compound  space group  measured  functional  calculated band gap [eV]
RuTiSrNaO6  C2/m, no. 12  -  r2SCAN+rVV10  0.21
Cs3Ba6Ge2Cl7  P-31m  -  HSE06  0.57
TeO2  Ia-3  TeO2 (α, P41212): optical gap 3.75 eV  r2SCAN  1.68
BiPbCsF6  P3m1, no. 156  -  HSE06  5.22